Computed values

single Ag adatom on Cl-terminated Si(111) (one Cl per surface Si atom)
functional: r²SCAN+rVV10
remark: may depend on the cell and k-mesh
minimum adatom–Cl distance at the TS of the lowest-barrier hop: 2.39 Å
adatom height at the transition state of the easiest hop, relative to the clean surface's outermost atom: 0.33 Å
size of the adatom's Hirshfeld spin moment at the activated state of the easiest hop: 0.00 μ_B

adsorbed AlHCl → adsorbed AlCl + adsorbed H on θ-CuAl2(101) with Al/Cu termination
functional: rev-vdW-DF2
remark: this method missed its lab check
energy barrier for the surface reaction from the adsorbed initial state: 0.33 eV

amorphous In-Zn oxide (In:Zn = 1:1), O atom (neighbours Zn at 2.10 Å (which has 4 O), In at 2.19 Å (5 O), Zn at 2.21 Å (5 O), In at 2.30 Å (6 O); 2.35 Å from the defect) at an O vacancy (charge +2; the missing O was bonded to 2 In and 2 Zn; nearest metals Zn at 2.1 Å, In at 2.3 Å, Zn at 2.5 Å, In at 3.0 Å and In at 3.6 Å)
functional: LAK ΔSCF on r²SCAN geometries
remark: not checked against measurements; a learned potential made the glass; includes a lasting rearrangement of the glass; without the cell's charged background, about 0.2 eV higher per unit of positive charge
ΔBE(O 1s) relative to the O mean in the defect-free film: 0.23 eV

cubic In2O3, selenium at the oxygen position (SeO), charge +1, spin 1/2, about C1 symmetry, nucleus: In with 6 O at 2.12 to 2.25 Å, 3.51 Å from the atom with the most spin
functional: DD-PBE0 on HSE06 geometries
remark: this charge is never the stable one; the isotropic part lacks core polarization
¹¹⁵In isotropic hyperfine constant: -52.1 MHz
¹¹⁵In dipolar hyperfine coupling T (A∥ = A_iso + 2T): -1.13 MHz

the aqueous cleavage of the Si-N bond of SiF3-N(CH3)2 (a cluster model of SiCN) by H3PO4, 3 further explicit waters, etchant at 1 mol/L, associative path
functional: r²SCAN-D4/SMD//B3LYP-D4
remark: this method missed its lab check
Gibbs energy ΔG of the post-reactive complex relative to the reactants at infinite separation (25 °C): -106.9 kJ/mol

freestanding (112)-oriented tetragonal Hf0.5Zr0.5O2 (P42/nmc) thin film with a thickness of 8 cation layers, layered order with alternate Hf and Zr planes, 3.6 × 3.6 × 5.2 Å reference cell for indices, -1.5% biaxial lattice strain, no surface passivation
functional: r²SCAN+rVV10
remark: not checked against measurements
⟨dM–O⟩ for surface μ_2-O: 2.03 Å
mean net Bader charge of surface O coordinated to 2 metal atoms: -1.26 e
⟨dM–O⟩ for surface μ_3-O: 2.11 Å
mean net Bader charge of surface O coordinated to 3 metal atoms: -1.31 e

a-InGaO (In:Ga = 1:5), O atom (bonded to 1 In and 2 Ga; 2.79 Å from the defect) at an O vacancy holding one H (charge +1; as H on metal; the missing O was bonded to 1 In and 2 Ga; nearest metals Ga at 1.6 Å, Ga at 2.0 Å, In at 2.5 Å, Ga at 3.3 Å and Ga at 3.6 Å)
functional: r2SCAN
remark: such values missed their lab check; a learned potential made the glass
C_Q (e²qQ/h) of ¹⁷O: 4.22 MHz
asymmetry parameter η of the electric field gradient tensor: 0.57

cubic diamond (C), nitrogen-beryllium pair (NC–BeC), charge 0, spin 1/2, about Cs symmetry, nucleus: C with 4 C at 1.53 to 1.56 Å, 2.42 Å from the atom with the most spin, mean of 2 alike
functional: r²SCAN on HSE06 geometries
remark: in a test radical the isotropic part was over 25% off the all-electron value
carbon-13 contact hyperfine coupling: 20.5 MHz
dipolar ¹³C hyperfine coupling constant T (A∥ = a_iso + 2T): 5.20 MHz